Computed values

| compound | case | method | remark | Et − Ev (+1/0), a-Al2O3 [eV] |
|---|---|---|---|---|
| interstitial H near the interface of amorphous Al2O3 on amorphous SiO2 | 4.9 Å into the amorphous Al2O3 from interface 2, bonded to 1 O at charge +1, bonded to 2 Al at charge -1 | HISS | one site in one model; a metastable level in HSE06; the H stays a proton, with its electrons on the stack's own atoms; the same calculation in HSE06 missed its lab check | 6.17 |